Q: What does HSE06@PBE give for a (010) thin film of ZrO₂ (roughly 10 Å in thickness, outermost O sites occupied by Se)?
A: The calculated smallest direct gap is 3.277 eV.

Q: What does r2SCAN give for a (010) slab of ordered In₀.₇₅Ga₀.₂₅N in Cm (slab thickness = 8.7 Å)?
A: The electron affinity is 4.8 eV.

Q: What does PBEsol give for a (100) slab of ordered W₀.₅Mo₀.₅Si₂ in C2/m (slab thickness = 15.6 Å) (remark: doubtful: it includes the strain energy of another functional's geometry)?
A: The surface energy is 2.8 J/m².

Q: What does r2SCAN+rVV10 give for a neutral Pt-on-Se antisite defect (PtSe) in Pt₂S₂SeTe in P3m1 (24 atoms per supercell)?
A: The density of states within about 0.4 eV of the Fermi level is 0.198 states/eV per atom.

Q: What does HSE06@PBE give for a (010) slab of GaAlO₃ in Cc (slab thickness = 5.6 Å)?
A: The ionization potential is 8.4 eV.

Q: What does PET-OMAD-S (machine-learned potential) give for a (010) slab of orthorhombic WP₂ (slab thickness = 16.7 Å)?
A: The surface energy is 1.4 J/m².

Task: estimate the SevenNet-l3i5 (machine-learned potential) result for TiCrC₂ in R-3m.
Answer: volume 9 Å³ per atom

Task: estimate the PBEsol result for a (100) slab of ordered Ta₀.₅Nb₀.₅N in Imm2 (slab thickness = 5.9 Å).
Answer: density of states within about 0.2 eV of the Fermi level 0.544 states/eV per atom